When the reaction O-WF5* + AlEt3 → O-WEtF4* + AlEt2F (ligand swap with a co-reactant; following O-H* + WF6 → O-WF5* + HF; the grafted W is bonded to one O of the surface) on alpha-cristobalite SiO2 (101) surface, single silanol coverage 4.9 /nm² (1.63 nm² surface cell) is calculated with transition-state theory on HSE06-D3(BJ)//r²SCAN+rVV10 with a ωB97M-V cluster correction (remark: not checked against measurements; the products lie above the transition state), the log10 k (s⁻¹) for barrier crossing from the adsorbed state, 100 °C is 3.1, the log10 k (s⁻¹) for barrier crossing from the adsorbed state, 200 °C is 4.9, the log10 k (s⁻¹) for barrier crossing from the adsorbed state, 300 °C is 6.1 and the log10 k (s⁻¹) for barrier crossing from the adsorbed state, 400 °C is 7.0.

When the reaction N-SiH2(NMe2)* + NH3 → N-SiH2(NH2)* + HNMe2 (co-reactant's ligand exchange; following N-H* + SiH2(NMe2)2 → N-SiH2(NMe2)* + HNMe2; the grafted Si is bonded to one NH of the surface) on β-Si3N4(0001) with 6.0 NH2 and 6.0 NH per nm² (1.50 nm² cell) is calculated with transition-state theory on rev-vdW-DF2//r²SCAN+rVV10 (remark: r2SCAN+rVV10 missed its lab check on barriers), the log10 k for the surface reaction of the adsorbed reactant (k in s⁻¹, 300 °C) is -1.4 and the log10 k for the surface reaction of the adsorbed reactant (k in s⁻¹, 400 °C) is 0.3.

We ran transition-state theory on r²SCAN+rVV10 on the ligand transfer F* + HCOOH → HCOO* + HF, which hands HCOO to a top Ga atom (originally bonded to 5 F) on GaF3(01-12) slab at its fivefold-coordinated site (2.01 nm² surface cell) (remark: this method missed its lab check on barriers; a lower path may exist) and found that its log10 k (k in s⁻¹) at 150 °C, starting from the adsorbed state is -2.2, its log10 k (k in s⁻¹) at 250 °C, starting from the adsorbed state is 0.6 and its log10 k (k in s⁻¹) at 350 °C, starting from the adsorbed state is 2.4.

We ran transition-state theory on r²SCAN+rVV10 on the reaction O-H* + O-Mg(C5H5)* → (O)2Mg* + CpH (later ligand exchange; following O-H* + MgCp2 → O-Mg(C5H5)* + CpH; the grafted Mg is bonded to two O and one OH of the surface) on hydroxylated m-HfO2(001) with 7.6 bridging OH per nm² (1.06 nm² supercell) (remark: this method missed its lab check on barriers; the products lie above the transition state) and found that its base-10 logarithm of the rate constant in s⁻¹ for crossing the activation barrier at 100 °C is -4.7, its base-10 logarithm of the rate constant in s⁻¹ for crossing the activation barrier at 200 °C is -1.1, its base-10 logarithm of the rate constant in s⁻¹ for crossing the activation barrier at 300 °C is 1.3 and its base-10 logarithm of the rate constant in s⁻¹ for crossing the activation barrier at 400 °C is 3.0.

When the etch step (*Ge)2(*GeCl)GeCl + H2O(g) → (*Ge)2GeCl(OH) + *GeHCl (H2O breaking the Ge-Ge dimer bond) on (2×1)-reconstructed Ge(100) surface with each dimer atom capped by a single Cl (1.28 nm² surface cell) is calculated with transition-state theory on rev-vdW-DF2//r²SCAN+rVV10 (remark: r2SCAN+rVV10 missed its lab check on barriers), the log₁₀ of the surface reaction rate constant k (s⁻¹) from the adsorbed state at 25 °C is -9.0, the log₁₀ of the surface reaction rate constant k (s⁻¹) from the adsorbed state at 250 °C is 0.0 and the log₁₀ of the surface reaction rate constant k (s⁻¹) from the adsorbed state at 600 °C is 4.7.

When the reaction NMe2* → MeN=CH2* + H* (ligand's decomposition on a metal; following HNMe2 → NMe2* + H) on uncovered Ta(110) surface (1.23 nm² surface cell) is calculated with transition-state theory on RPBE//r²SCAN+rVV10 (remark: the saddle may be that of another motion; the starting surface has a lower form), the common logarithm of the rate constant in s⁻¹ for going from the path's initial state over the barrier at 100 °C is 11.1, the common logarithm of the rate constant in s⁻¹ for going from the path's initial state over the barrier at 200 °C is 11.4, the common logarithm of the rate constant in s⁻¹ for going from the path's initial state over the barrier at 300 °C is 11.6 and the common logarithm of the rate constant in s⁻¹ for going from the path's initial state over the barrier at 400 °C is 11.7.

We ran transition-state theory on ωB97M-V//r²SCAN+rVV10 on the reaction O-H* + SiH3(NiPr2) → O-SiH3* + HNiPr2 (first ligand exchange) on OH-covered bixbyite Y2O3(111), bridging OH site density 3.1 per nm² (1.94 nm² surface cell) (remark: r2SCAN+rVV10 missed its lab check on barriers; a higher saddle may lie on the way; the products lie above the transition state) and found that its log10 k (s⁻¹) for barrier crossing from the adsorbed state, 100 °C is -1.6, its log10 k (s⁻¹) for barrier crossing from the adsorbed state, 200 °C is 1.4, its log10 k (s⁻¹) for barrier crossing from the adsorbed state, 300 °C is 3.3 and its log10 k (s⁻¹) for barrier crossing from the adsorbed state, 400 °C is 4.6.

When the reaction OH* + NH3 → NH2* + H2O (surface group's replacement) on hydroxylated beta-Ga2O3 (010) surface with 5.8 terminal and 5.8 bridging OH groups per square nanometre (1.37 nm² surface cell) is calculated with transition-state theory on rev-vdW-DF2//r²SCAN+rVV10 (remark: not checked against measurements; the barrier may be largely the molecule's release from another site; the products lie above the transition state), the log10 k (s⁻¹) for barrier crossing from the adsorbed state, 400 °C is 6.3.